Simulation summary

SrTl₃ (Pm-3m) by r²SCAN, for the best-conducting or the mean polarisation -> lowest plasmon energy for the electric field along the most conductive direction or averaged over directions 9.91 eV
Li₄RhH₄ (I4/m) by r2SCAN meta-GGA -> calculated density 2.81 g/cm^3, energy relative to competing phases -18 meV per atom, cohesive energy per atom 2.80 eV per atom, density of states at the Fermi energy 0.13 per eV per atom [observed: density = 2.707 g/cm³ (tetragonal, single crystal, single-crystal X-ray diffraction)]
CaCN₂ (R-3m) by HSE06 hybrid DFT -> theoretical E_gap 4.77 eV
Na2PdP2O7 (Imm2) by r²SCAN+rVV10 -> calculated density 3.68 g/cm^3, energy relative to competing phases 92 meV per atom, cohesive energy per atom 4.86 eV per atom